Relaxed structures from a DFT study of Mo at the Σ3 (112)[1-10] symmetric tilt grain boundary in fcc Cu

They can include metastable forms and reference structures, such as a clean host or a free molecule. Learned potentials proposed many of the starting structures, and made any amorphous part.

A slab (Cu231Mo), relaxed in r2SCAN with the first 20 atoms held:
232
Lattice="5.0567 6.1932 0 -5.0567 6.1932 0 0 0 54.39" pbc="T T F"
Cu -2.526 3.67 26.237
Cu 0.003 3.67 26.237
Cu 2.531 3.67 26.237
Cu 0.003 9.863 26.237
Cu -3.79 5.796 26.675
Cu -1.262 5.796 26.675
Cu 1.267 5.796 26.675
Cu 3.795 5.796 26.675
Cu -1.262 1.969 27.656
Cu 1.267 1.969 27.656
Cu -1.262 8.162 27.656
Cu 1.267 8.162 27.656
Cu 0.003 0.103 28.703
Cu -1.262 4.193 28.675
Cu 1.267 4.193 28.675
Cu -2.526 6.297 28.703
Cu 0.003 6.297 28.703
Cu 2.531 6.297 28.703
Cu -1.262 10.386 28.675
Cu 1.267 10.386 28.675
Cu -1.276 3.773 6.472
Cu 1.252 3.773 6.471
Cu -1.276 9.966 6.471
Cu 1.252 9.966 6.471
Cu -2.541 5.8 7.1
Cu -0.012 5.8 7.1
Cu 2.516 5.8 7.1
Cu -0.012 11.993 7.1
Cu -1.277 1.65 7.755
Cu 1.251 1.65 7.755
Cu -1.277 7.843 7.755
Cu 1.251 7.843 7.755
Cu -2.541 3.702 8.555
Cu -0.013 3.702 8.555
Cu 2.516 3.702 8.555
Cu -0.013 9.895 8.555
Cu -3.805 5.802 9.267
Cu -1.277 5.802 9.267
Cu 1.252 5.802 9.267
Cu 3.78 5.802 9.267
Cu -0.012 1.665 9.986
Cu -2.54 7.859 9.986
Cu -0.012 7.859 9.986
Cu 2.517 7.859 9.986
Cu -1.275 3.734 10.724
Cu 1.254 3.735 10.724
Cu -1.275 9.928 10.724
Cu 1.254 9.928 10.724
Cu -2.538 5.799 11.454
Cu -0.009 5.799 11.454
Cu 2.519 5.799 11.454
Cu -0.009 11.992 11.454
Cu -1.273 1.668 12.179
Cu 1.255 1.668 12.179
Cu -1.273 7.862 12.179
Cu 1.255 7.862 12.179
Cu -2.537 3.732 12.913
Cu -0.009 3.732 12.913
Cu 2.52 3.732 12.913
Cu -0.009 9.925 12.913
Cu -3.801 5.797 13.645
Cu -1.272 5.797 13.645
Cu 1.256 5.796 13.645
Cu 3.784 5.796 13.645
Cu -0.007 1.666 14.371
Cu -2.535 7.859 14.372
Cu -0.007 7.859 14.372
Cu 2.522 7.859 14.372
Cu -1.27 3.729 15.102
Cu 1.258 3.729 15.102
Cu -1.27 9.922 15.102
Cu 1.258 9.922 15.102
Cu -2.534 5.792 15.833
Cu -0.005 5.792 15.834
Cu 2.523 5.792 15.833
Cu -0.005 11.985 15.833
Cu -1.269 1.663 16.56
Cu 1.259 1.663 16.56
Cu -1.269 7.856 16.56
Cu 1.259 7.856 16.56
Cu -2.533 3.725 17.296
Cu -0.004 3.725 17.296
Cu 2.524 3.725 17.296
Cu -0.004 9.919 17.296
Cu -3.796 5.787 18.023
Cu -1.267 5.787 18.023
Cu 1.261 5.787 18.023
Cu 3.789 5.787 18.023
Cu -0.002 1.659 18.746
Cu -2.53 7.852 18.746
Cu -0.002 7.852 18.746
Cu 2.526 7.852 18.746
Cu -1.266 3.722 19.495
Cu 1.263 3.722 19.495
Cu -1.266 9.915 19.495
Cu 1.263 9.915 19.495
Cu -2.53 5.783 20.211
Cu -0.001 5.783 20.211
Cu 2.527 5.783 20.21
Cu -0.001 11.976 20.211
Cu -1.265 1.655 20.929
Cu 1.264 1.655 20.929
Cu -1.265 7.849 20.929
Cu 1.263 7.848 20.929
Cu -2.528 3.717 21.702
Cu 0 3.717 21.702
Cu 2.529 3.717 21.702
Cu 0 9.91 21.702
Cu -3.792 5.774 22.392
Cu -1.263 5.774 22.392
Cu 1.265 5.774 22.392
Cu 3.794 5.774 22.392
Cu 0.002 1.652 23.104
Cu -2.526 7.845 23.105
Cu 0.002 7.845 23.105
Cu 2.53 7.845 23.104
Cu -1.262 3.711 23.931
Cu 1.266 3.711 23.931
Cu -1.262 9.904 23.931
Cu 1.266 9.904 23.931
Cu -2.526 5.763 24.556
Cu 0.003 5.763 24.555
Cu 2.531 5.763 24.555
Cu 0.002 11.956 24.555
Cu -1.26 1.648 25.266
Cu 1.268 1.648 25.266
Cu -1.26 7.841 25.266
Cu 1.269 7.841 25.265
Cu 0.004 2.363 29.82
Cu -2.525 8.556 29.82
Cu 0.004 8.556 29.82
Cu 2.532 8.556 29.818
Cu -3.788 6.604 30.742
Cu -1.261 6.604 30.742
Cu 1.269 6.604 30.742
Cu 3.796 6.604 30.742
Cu -2.523 4.52 31.046
Cu 0.006 4.52 31.043
Cu 2.533 4.52 31.045
Cu 0.004 10.713 31.043
Cu -1.26 2.549 32.006
Cu 1.268 2.55 32.007
Cu -1.259 8.743 32.007
Cu 1.27 8.742 32.006
Cu 0.004 0.493 32.818
Cu -2.525 6.687 32.821
Cu 0.003 6.686 32.819
Cu 2.532 6.686 32.821
Cu -1.26 4.623 33.358
Cu 1.268 4.623 33.362
Cu -1.262 10.816 33.362
Cu 1.265 10.816 33.358
Cu 0.001 2.585 34.195
Cu -2.526 8.778 34.195
Cu 0.004 8.779 34.195
Cu 2.531 8.777 34.197
Cu 1.263 6.706 34.95
Cu -3.792 6.707 34.952
Cu -1.262 6.707 34.952
Cu 3.797 6.706 34.95
Cu -2.528 4.645 35.599
Cu 0 4.646 35.605
Cu 2.528 4.646 35.607
Cu 0 10.838 35.606
Cu -1.265 2.59 36.384
Cu 1.264 2.591 36.38
Cu -1.264 8.784 36.38
Cu 1.265 8.783 36.384
Cu -0.001 0.523 37.12
Cu -2.53 6.714 37.118
Cu -0.002 6.716 37.12
Cu 2.527 6.714 37.11
Cu -3.795 4.655 37.817
Cu -1.268 4.655 37.816
Cu 1.261 4.655 37.82
Cu 3.79 4.654 37.82
Cu -0.001 2.594 38.57
Cu -2.531 8.786 38.565
Cu -0.005 8.788 38.57
Cu 2.526 8.788 38.569
Cu -3.796 6.723 39.301
Cu -1.268 6.724 39.301
Cu 1.266 6.722 39.292
Cu 3.783 6.722 39.292
Cu -2.533 4.66 40.015
Cu -0.004 4.661 40.018
Cu 2.523 4.654 40.022
Cu -0.006 10.854 40.019
Cu -1.269 2.599 40.753
Cu 1.261 2.6 40.762
Cu -1.271 8.793 40.763
Cu 1.259 8.792 40.752
Cu -0.016 0.536 41.476
Cu -2.535 6.726 41.483
Cu 0.003 6.729 41.476
Cu 2.522 6.717 41.482
Cu -3.8 4.663 42.21
Cu -1.272 4.662 42.21
Cu 1.252 4.664 42.225
Cu 3.789 4.665 42.224
Cu -0.014 2.605 42.948
Cu -0.001 8.798 42.948
Cu 2.521 8.782 42.936
Cu -2.536 8.8 42.955
Cu -3.81 6.732 43.658
Cu -1.262 6.732 43.657
Cu 1.26 6.726 43.677
Cu 3.781 6.726 43.677
Cu -2.538 4.639 44.401
Cu -0.023 4.668 44.421
Cu 2.519 4.657 44.419
Cu 0.005 10.861 44.421
Cu -1.278 2.592 45.141
Cu 1.237 2.623 45.138
Cu -1.254 8.817 45.138
Cu 1.26 8.785 45.14
Cu 2.522 6.681 45.846
Cu -0.037 0.481 45.869
Mo -2.535 6.705 45.942
Cu 0.024 6.675 45.869
Cu -1.257 4.595 46.687
Cu 1.264 4.62 46.661
Cu -1.279 10.813 46.66
Cu 1.242 10.787 46.688
Cu 0.003 2.539 47.312
Cu -0.017 8.733 47.311
Cu 2.522 8.764 47.321
Cu -2.535 8.802 47.401
Cu 1.285 6.725 47.948
Cu 3.759 6.723 47.949
Cu -3.812 6.713 48.071
Cu -1.257 6.714 48.069

A slab (Cu231Mo), relaxed in r2SCAN with the first 20 atoms held:
232
Lattice="5.0567 6.1932 0 -5.0567 6.1932 0 0 0 54.39" pbc="T T F"
Cu -2.526 3.67 26.237
Cu 0.003 3.67 26.237
Cu 2.531 3.67 26.237
Cu 0.003 9.863 26.237
Cu -3.79 5.796 26.675
Cu -1.262 5.796 26.675
Cu 1.267 5.796 26.675
Cu 3.795 5.796 26.675
Cu -1.262 1.969 27.656
Cu 1.267 1.969 27.656
Cu -1.262 8.162 27.656
Cu 1.267 8.162 27.656
Cu 0.003 0.103 28.703
Cu -1.262 4.193 28.675
Cu 1.267 4.193 28.675
Cu -2.526 6.297 28.703
Cu 0.003 6.297 28.703
Cu 2.531 6.297 28.703
Cu -1.262 10.386 28.675
Cu 1.267 10.386 28.675
Cu -1.265 3.757 6.47
Cu 1.263 3.757 6.47
Cu -1.265 9.95 6.47
Cu 1.264 9.95 6.47
Cu -2.529 5.784 7.098
Cu -0.001 5.784 7.098
Cu 2.527 5.784 7.098
Cu -0.001 11.977 7.098
Cu -1.266 1.634 7.753
Cu 1.262 1.634 7.753
Cu -1.266 7.827 7.753
Cu 1.263 7.827 7.753
Cu -2.53 3.686 8.553
Cu -0.002 3.686 8.553
Cu 2.527 3.686 8.553
Cu -0.002 9.879 8.553
Cu -3.794 5.787 9.266
Cu -1.266 5.787 9.266
Cu 1.263 5.787 9.266
Cu 3.791 5.787 9.266
Cu -0.001 1.65 9.984
Cu -2.529 7.843 9.984
Cu -0.001 7.843 9.984
Cu 2.528 7.843 9.984
Cu -1.264 3.72 10.723
Cu 1.264 3.719 10.723
Cu -1.264 9.913 10.723
Cu 1.264 9.913 10.723
Cu -2.527 5.784 11.453
Cu 0.001 5.784 11.453
Cu 2.53 5.784 11.453
Cu 0.001 11.977 11.453
Cu -1.263 1.654 12.178
Cu 1.266 1.654 12.178
Cu -1.263 7.847 12.177
Cu 1.266 7.847 12.178
Cu -2.527 3.718 12.912
Cu 0.001 3.718 12.912
Cu 2.529 3.718 12.912
Cu 0.001 9.911 12.912
Cu -3.791 5.783 13.644
Cu -1.263 5.783 13.644
Cu 1.266 5.783 13.644
Cu 3.794 5.783 13.644
Cu 0.002 1.653 14.37
Cu -2.526 7.846 14.37
Cu 0.002 7.846 14.37
Cu 2.531 7.846 14.37
Cu -1.261 3.717 15.101
Cu 1.267 3.717 15.101
Cu -1.261 9.91 15.101
Cu 1.267 9.91 15.101
Cu -2.525 5.78 15.832
Cu 0.003 5.78 15.832
Cu 2.532 5.78 15.832
Cu 0.003 11.973 15.832
Cu -1.261 1.651 16.559
Cu 1.268 1.651 16.559
Cu -1.261 7.845 16.559
Cu 1.268 7.845 16.559
Cu -2.525 3.715 17.295
Cu 0.003 3.715 17.295
Cu 2.532 3.715 17.295
Cu 0.003 9.908 17.295
Cu -3.789 5.777 18.022
Cu -1.26 5.777 18.022
Cu 1.268 5.777 18.022
Cu 3.797 5.777 18.022
Cu 0.005 1.65 18.745
Cu -2.524 7.843 18.745
Cu 0.005 7.843 18.745
Cu 2.533 7.843 18.745
Cu -1.259 3.713 19.494
Cu 1.269 3.713 19.494
Cu -1.259 9.907 19.494
Cu 1.269 9.906 19.494
Cu -2.524 5.775 20.21
Cu 0.005 5.775 20.21
Cu 2.533 5.775 20.21
Cu 0.005 11.968 20.21
Cu -1.259 1.649 20.928
Cu 1.269 1.649 20.928
Cu -1.259 7.842 20.928
Cu 1.269 7.842 20.928
Cu -2.523 3.711 21.701
Cu 0.005 3.711 21.701
Cu 2.533 3.711 21.701
Cu 0.005 9.904 21.701
Cu -3.787 5.769 22.391
Cu -1.259 5.769 22.391
Cu 1.269 5.769 22.391
Cu 3.798 5.769 22.392
Cu 0.006 1.648 23.105
Cu -2.523 7.841 23.104
Cu 0.006 7.841 23.104
Cu 2.534 7.841 23.104
Cu -1.259 3.708 23.93
Cu 1.269 3.708 23.93
Cu -1.259 9.901 23.931
Cu 1.269 9.901 23.93
Cu -2.523 5.76 24.555
Cu 0.005 5.76 24.555
Cu 2.533 5.76 24.555
Cu 0.005 11.954 24.556
Cu -1.257 1.647 25.266
Cu 1.271 1.647 25.266
Cu -1.257 7.84 25.266
Cu 1.271 7.84 25.266
Cu 0.004 2.365 29.819
Cu -2.523 8.558 29.819
Cu 0.004 8.558 29.818
Cu 2.533 8.558 29.819
Cu -3.788 6.609 30.743
Cu -1.259 6.609 30.744
Cu 1.27 6.609 30.743
Cu 3.798 6.609 30.743
Cu -2.521 4.525 31.039
Cu 0.006 4.525 31.038
Cu 2.535 4.525 31.039
Cu 0.006 10.718 31.04
Cu -1.258 2.558 32.006
Cu 1.271 2.558 32.004
Cu -1.258 8.751 32.006
Cu 1.27 8.751 32.004
Cu 0.005 0.505 32.82
Cu -2.524 6.698 32.819
Cu 0.006 6.698 32.82
Cu 2.535 6.698 32.82
Cu -1.259 4.634 33.358
Cu 1.269 4.635 33.355
Cu -1.259 10.828 33.357
Cu 1.27 10.828 33.355
Cu 0.008 2.599 34.192
Cu -2.523 8.792 34.193
Cu 0.006 8.792 34.194
Cu 2.532 8.792 34.192
Cu -1.26 6.721 34.947
Cu -3.789 6.721 34.952
Cu 1.269 6.721 34.952
Cu 3.797 6.722 34.952
Cu -2.525 4.661 35.602
Cu 0.004 4.662 35.602
Cu 2.531 4.662 35.601
Cu 0.004 10.855 35.601
Cu -1.261 2.607 36.371
Cu 1.268 2.608 36.381
Cu -1.261 8.8 36.378
Cu 1.266 8.801 36.381
Cu 0.002 0.54 37.119
Cu -2.526 6.734 37.116
Cu 0.002 6.734 37.115
Cu 2.53 6.733 37.118
Cu -3.792 4.674 37.818
Cu -1.262 4.675 37.813
Cu 1.267 4.674 37.817
Cu 3.794 4.672 37.813
Cu -0.003 2.614 38.558
Cu -2.526 8.808 38.566
Cu 0.001 8.808 38.566
Cu 2.535 8.807 38.558
Cu -3.793 6.744 39.299
Cu -1.263 6.744 39.297
Cu 1.266 6.744 39.298
Cu 3.793 6.737 39.3
Cu -2.528 4.682 40.013
Cu 0 4.682 40.013
Cu 2.53 4.682 40.022
Cu -0.001 10.875 40.022
Cu -1.265 2.611 40.745
Cu 1.258 2.623 40.742
Cu 1.27 8.815 40.742
Cu -1.265 8.816 40.752
Cu 0.001 0.557 41.493
Cu -2.53 6.749 41.481
Cu -0.001 6.749 41.481
Cu 2.524 6.75 41.493
Cu -3.789 4.692 42.212
Cu -1.266 4.674 42.199
Cu 1.257 4.692 42.213
Cu 3.791 4.695 42.22
Cu -0.007 2.623 42.938
Cu -2.537 8.823 42.932
Cu 0.005 8.824 42.931
Cu 2.531 8.816 42.938
Cu -1.267 6.722 43.662
Cu -3.787 6.764 43.68
Cu 1.253 6.764 43.679
Cu 3.79 6.754 43.686
Cu -2.524 4.666 44.406
Cu -0.009 4.667 44.407
Cu 2.509 4.706 44.413
Cu 0.015 10.9 44.413
Cu -1.266 2.609 45.136
Cu 1.227 2.607 45.146
Cu 1.298 8.801 45.146
Mo -1.266 8.817 45.217
Cu -0.012 0.515 45.873
Cu -2.559 6.662 45.868
Cu 0.029 6.663 45.869
Cu 2.537 6.708 45.873
Cu 1.256 10.818 46.649
Cu -1.265 4.634 46.657
Cu 1.271 4.625 46.65
Cu 3.792 4.693 46.728
Cu -0.01 2.604 47.327
Cu 2.536 8.797 47.327
Cu -2.554 8.8 47.411
Cu 0.024 8.8 47.411
Cu -1.266 6.751 47.923
Cu -3.818 6.742 47.952
Cu 1.286 6.743 47.953
Cu 3.791 6.811 47.996
